{"formula": "Ir3Y2Zr(10-10)", "sg": "No. 194", "case": "9.8 Å film", "xc": "HSEsol", "vacuum work function [eV]": 3.41}
{"formula": "Ni4Pd", "case": "(110)-oriented slab, about 9 Å thick ({100} on the underlying cubic axes), with Fe for the outermost Pd", "xc": "hybrid DFT (HSE06)", "remark": "doubtful: the run may have ended in a false, metastable or unconverged electronic or spin state", "vacuum work function [eV]": 4.02}